Calculated properties

We ran hybrid DFT (HSE06) on Cu2Ca3S2F4 in #139 and found that its calculated smallest valence-to-conduction band separation at the same k-point is 3.05 eV.

When Al2Cu2YLi in #65 is calculated with phonons alone in PBEsol, at 300 K, the electronic mean free path ℓ at room temperature is 7.9 nm.

We ran r2SCAN, for the best-conducting or the mean polarisation on Bi4Sr3NaI2 in #139 and found that its first plasmon energy Ep (best-conducting or mean polarisation) is 10.64 eV.

When Mo2WSe4S2 in #156 is calculated with r2SCAN+D4, the electron effective mass for density of states calculations is 2.33 m_e, the smallest vertical gap to the next band up among states near the conduction band edge is 0.01 eV, the electron effective mass in the lightest direction is 0.53 m_e, the energy separation to the next conduction band at the CBM is 0.01 eV, the density of states effective mass of holes mdh is 1.43 m_e and the minimum energy spacing between the highest and second-highest valence bands near the band edge is 0.37 eV.

We ran hybrid DFT (HSE06) on InKS2 in #166 and found that its calculated E_gap is 2.92 eV.

We ran r2SCAN+rVV10 on TaCs3S4 in #217 and found that its formation energy per atom is -1.48 eV per atom.

When Rh5Sc3Pr4O18 in #4 (spin-unpolarized) is calculated with DFT (r2SCAN), the volume is 11.8 Å³/atom.

When In4NiLa in #63 is calculated with DFT (r2SCAN), the r.m.s. velocity on the Fermi surface is 6.35 10⁵ m/s and the maximum-to-minimum plasma frequency ratio is 1.46.

When RaAc3 in Pm-3m is calculated with DFT (r2SCAN) (remark: the magnetic order is undecided), the maximum on-site magnetic moment is 0.10 Bohr magnetons, the saturation magnetization is 0.04 T, the abs((N_↑ − N_↓)/(N_↑ + N_↓)) at EF is 11 % and the FM stabilisation energy against the most favourable competing order is 1 meV per magnetic atom.

We ran r2SCAN+rVV10 on PbSrBa in #62 and found that its formation energy per atom is -0.76 eV per atom.

We ran HSE06+D3 on hexagonal In2ZnS4 in #186 and found that its formation energy per atom is -0.72 eV per atom.

When Ni2NaK3Se4 in #25 is calculated with DFT (r2SCAN), the electronic part of the relative permittivity (εel) is 6.03.